* Ir3B2 (Fdd2), neutral Ir-on-B antisite, 30-atom cell: r²SCAN+SOC DOS within ~0.4 eV of E_F 0.531 states/eV per atom
* La2Zn7Ga (P-4m2), neutral vacancy on the Zn sublattice (site 4 of 5), 30-site supercell: DFT-r2SCAN DOS within ~0.4 eV of E_F 0.579 states/eV per atom
* FeCo2Pt (P4mm): MVS magnetic moment 1.8 μ_B/atom
* PdAl3 (Pnma), Ge substituting for Al (9-fold site), 1 in 24: DFT-PBEsol substitutional energy 0.5 eV
* Mg2CdZnSe4 (P3m1): PET-OMAD-S (machine-learned potential) formation energy from the elements -0.9 eV per atom
* Ir2Co (C2/m), (100) slab, t_film = 14.0 Å: DFT-HSE06 calculated VBM–CBM gap 0.0 eV
* Ni8SnAs2 (P-1), (001) surface, 6.0 Å film: DFT-PBEsol calculated VBM–CBM gap 0.0 eV
* LaFeO3 (R-3c): HISS largest on-site spin moment 4.189 μ_B; vs observed: LaFeO3 (Pnma): ordered moment = 4.6 μB (for Fe)
* SrMgAgAl2 (Imm2), (010) slab, t_film = 6.8 Å: DFT-HSE06 (remark: doubtful: it includes the strain energy of another functional's geometry) surface formation energy 0.9 J/m2
* La2CrGa6 (Fm-3m), (110) slab, t_film = 9.4 Å: DFT-PBEsol (remark: not the ground state) calculated VBM–CBM gap 0.0 eV
* SrPt4ZnSb (P-1), neutral vacancy on the Pt sublattice (site 3 of 4), 42-site supercell: r²SCAN+SOC DOS within ~0.4 eV of E_F 0.356 states/eV per atom
* Co2Al (I4/mcm): DFT-r2SCAN DOS within ~0.4 eV of E_F 0.684 states/eV per atom, near-E_F spin polarization -64.23 %, largest on-site spin moment 1.580 μ_B